- the gas-phase dissociative ionization e⁻ + SiF2(NEt2) → SiF2 + NEt2⁺ (rearranged) + 2 e⁻: B2GP-PLYP-D3(BJ)//ωB97X-D3(BJ) (remark: not checked against measurements) thermochemical threshold E_th(0 K) 7.14 eV
- the gas-phase dissociative ionization e⁻ + SiF3Br → SiF2Br + F⁺ + 2 e⁻: B2GP-PLYP-D3(BJ)//ωB97X-D3(BJ) (remark: not checked against measurements) thermochemical threshold E_th(0 K) 24.12 eV
- dissociative (e,2e) ionization of gas-phase La(OH)3 to OH⁺ and neutral La(OH)2: ωB97M-V//ωB97X-D3(BJ) (remark: not checked against measurements) thermochemical threshold E_th(0 K) 18.24 eV
- HfF2⁻ + NH2 channel of dissociative attachment to HfF2(NH2) in the gas phase: ωB97M-V//ωB97X-D3(BJ) (remark: not checked against measurements) thermochemical threshold E_th(0 K) 3.52 eV
- reaction Ru(CO)(g) + e⁻ → Ru⁺(g) + CO(g) + 2e⁻: r2SCAN-D4//ωB97X-D3(BJ) (remark: not checked against measurements; an atom's spin-orbit lowering may be too small) thermochemical threshold E_th(0 K) 9.93 eV
- gas-phase dissociative ionization e⁻ + GaMe(OSiH3) → Ga(OSiH3)⁺ + CH3 + 2 e⁻: r2SCAN-D4//ωB97X-D3(BJ) (remark: not checked against measurements) thermochemical threshold E_th(0 K) 10.30 eV
- dissociation of an isolated YCl3(C2H4) molecule into YCl2(C2H4) and Cl⁻ upon capture of a free electron: CCSD(T)//ωB97X-D3(BJ) (remark: not checked against measurements) thermochemical threshold E_th(0 K) 1.39 eV
- F atom elimination from ReO2F2 upon gas-phase electron capture to leave the ReO2F⁻ anion: CCSD(T)//ωB97X-D3(BJ) (remark: not checked against measurements; some of this molecule's thresholds have a large triples correction) thermochemical threshold E_th(0 K) 1.97 eV
- gas-phase dissociative ionization e⁻ + SnF4(py) → SnF3(py)⁺ + F + 2 e⁻, py: pyridine: B2GP-PLYP-D3(BJ)//ωB97X-D3(BJ) (remark: not checked against measurements) thermochemical threshold E_th(0 K) 11.76 eV
- I atom elimination from TiCl3I upon gas-phase electron capture to leave the TiCl3⁻ anion: B2GP-PLYP-D3(BJ)//ωB97X-D3(BJ) (remark: not checked against measurements) thermochemical threshold E_th(0 K) 0.72 eV
- gas-phase dissociative electron attachment e⁻ + RhCp(CNMe) → RhCp⁻ + CNMe, CNMe: methyl isocyanide: B2GP-PLYP-D3(BJ)//ωB97X-D3(BJ) (remark: not checked against measurements; a ground state's spin is unsure) thermochemical threshold E_th(0 K) 1.40 eV
- gas-phase dissociative electron attachment e⁻ + BMe2(NHMe) → BMe2⁻ + NHMe: B2GP-PLYP-D3(BJ)//ωB97X-D3(BJ) (remark: not checked against measurements) thermochemical threshold E_th(0 K) 5.57 eV